DFT (r2SCAN) gives Hg3AsS4Br [P6_3mc] an energy of formation of -0.3 eV per atom.